Simulation summary

Q: What does r2SCAN meta-GGA give for ZrIr2Pt (P4/mmm)?
A: The lattice constant a is 4.003 Å, the lattice constant c is 3.921 Å, the density is 17.72 g/cm³ and the mean distance to the nearest neighbour is 2.802 Å.

Q: What does vdW-DF-C09 give for CaPb2Nb3O9 (P-3m1)?
A: The computed band gap is 0.00 eV.